Calculations on the reaction ring-C5* → CCCCC* on Ru(0001) (ring-C5: a ring of bare carbon atoms) with optB88-vdW//rev-vdW-DF2 (remark: the same calculation in rev-vdW-DF2 missed its lab check) yield an activation energy (Ea) relative to the adsorbed reactant state of 0.32 eV.
With optB88-vdW//rev-vdW-DF2, we obtain for the loss of one Cl atom from adsorbed SiCl₂ to the Mo(110) surface, leaving SiCl* and Cl* (remark: the same calculation in rev-vdW-DF2 missed its lab check; further bonds break past the saddle) an activation energy (Ea) relative to the adsorbed reactant state of 0.00 eV and an apparent activation energy relative to the gas-phase reactant of -2.98 eV.
Calculations on the reaction Rh(acac)(cod)* → Rh(cyclo[CH2CH2CHCHCH2CHCHCH])(acac)* + H* on Rh(111) precovered with 10.2 Si per nm² (1.57 nm² cell, acac: acetylacetonate, cod: 1,5-cyclooctadiene) with RPBE//rev-vdW-DF2 (remark: a bond is so stretched that an adsorbate may be little more than its pieces; an adsorbed state may be short-lived; the barrier may be far too high, as the path may not begin at the reactant's lowest pose; the surface itself rearranges; only an estimate, as no saddle converged) yield an activation energy (Ea) relative to the adsorbed reactant state of 1.48 eV.